Benchmark for alpha-PbSnF4 (P4/nmm)

### Density
| source | value | notes |
|---|---|---|
| rev-vdW-DF2 | 6.77 g/cm³ | calculated |
| DFT-PBEsol | 6.92 g/cm³ | calculated |
| DFT (r2SCAN) | 6.84 g/cm³ | calculated |
| optB86b-vdW | 6.86 g/cm³ | calculated |
| r2SCAN+rVV10 | 7.12 g/cm³ | calculated |
| experiment | 6.57 g/cm³ | tetragonal, X-ray density |

### Lattice constant c
| source | value | notes |
|---|---|---|
| rev-vdW-DF2 | 10.19 Å | calculated |
| r2SCAN+rVV10 | 10.31 Å | calculated |
| experiment | 11.415 Å | tetragonal |
| experiment | 11.441 Å | tetragonal, 300 K, neutron diffraction |

### Lattice constant a
| source | value | notes |
|---|---|---|
| r2SCAN+rVV10 | 4.263 Å | calculated |
| rev-vdW-DF2 | 4.369 Å | calculated |
| experiment | 4.226 Å | tetragonal, 300 K, neutron diffraction |
| experiment | 4.22 Å | tetragonal |